Computed values

orthorhombic ordered Sn0.25Ge0.75O2 (Immm, No. 71); DFT (r2SCAN); valence-band separation E_v1 − E_v2: 0.61 eV
monoclinic ordered Na0.5Li0.5GeBr3 (C2/c, No. 15); r²SCAN+rVV10; number of electrons in occupied 4s states per Ge atom: 1.9; DOS-weighted average of E − E_VBM over occupied Ge 4s states: -5.80 eV; number of electrons in occupied 4p states per Ge atom: 1.7; number of electrons in occupied 4p states per Br atom: 5.4; DOS-weighted average of E − E_VBM over occupied Br 4p states: -2.03 eV